Computed values

| formula | space group | system | theory | calculated electronic band gap [eV] |
|---|---|---|---|---|
| Cd₅S₂Te₃ | Imm2 | (100) slab, film 4.4 angstroms in thickness | HSE06 | 2.90 |
| Au₂BaCa₂ | Cmc2₁ | (110) slab, film 8.3 angstroms in thickness | HSE06 | 0.00 |
| CrPt₅ | Cmmm | (010) slab, film 11.7 angstroms in thickness | HISS | 0.00 |
| CaRhBi2 | P4/nmm | (100) surface, 9.0 Å film | r²SCAN | 0.00 |
| Cu₈Sn₃ | C2/m | - | LDA | 0.00 |
| SnV | P6/mmm | - | HISS | 0.00 |
| As₂Ga₃In₂Sb₃ | Imm2 | (100) slab, film 8.6 angstroms in thickness | HISS | 1.18 |
| Al₃Rh | P6₃/mmc | (11-20) slab, film 4.3 angstroms in thickness | HISS | 0.00 |
| AsLiSr | Pnma | (010) slab, film 11.2 angstroms in thickness | BEEF-vdW | 0.94 |
| B₄TaW₂ | Immm | (010) slab, film 8.0 angstroms in thickness | PBEsol | 0.00 |
| Cl₄Cs₂I₂Nb | I4/mmm | (100) slab, film 3.9 angstroms in thickness | PBEsol | 0.00 |
| Cd₂Mn₃Sc₂Zn₂ | Fmm2 | - | HSE06 | 0.00 |
| HfTiNbSi6 | Imm2 | (110) surface, 4.6 Å film | HSE06 | 0.00 |
| Hf2Ti3Ge4 | P21/c | - | r2SCAN+SOC | 0.00 |
| Ga₃Mg₂Ni | Cmcm | - | LDA | 0.00 |
| Pt₂RhZn | R-3m | (10-10) slab, film 7.9 angstroms in thickness | HISS | 0.00 |